At the DD-RSH-CAM level, a carbon atom occupying a molybdenum lattice site in 2H-molybdenum(IV) sulfide shows a classical nonradiative multiphonon (NMP) barrier for electron capture in charge state 0 of 2.25 eV.